evGW0 from PBE gives Li2ZnCl4 [I-42m] an evGW0 direct band gap of 8.29 eV.
evGW0 from r2SCAN predicts that monoclinic Bi2CdSe4 [C2/m, monoclinic] has an evGW0 direct band gap of 1.75 eV.